Calculated properties

- uranium iridium antimonide UIrSb (space group F-43m, cubic): PBEsol volume 23 Å³ per atom
- HoSb2O4Cl (space group P4/mmm): r2SCAN formation energy -2.2 eV per atom